vdW-DF-cx gives FePtPdNi (R3m) a density of states within about 0.2 eV of the Fermi energy of 0.986 states/eV per atom, a ⟨vF⟩ of 3.470 10⁵ m/s, a spin polarization P close to the Fermi level of -47.18 % and a largest atomic spin magnetic moment of 2.807 μ_B.

GGA-PBE gives NiMn (P-6m2) (remark: not the ground state; doubtful) a density of states within about 0.2 eV of the Fermi energy of 1.492 states/eV per atom and a ⟨vF⟩ of 2.690 10⁵ m/s.